At the r²SCAN+rVV10 level, BiTeU (space group No. 139) shows a mean atomic volume of 31 Å³/atom.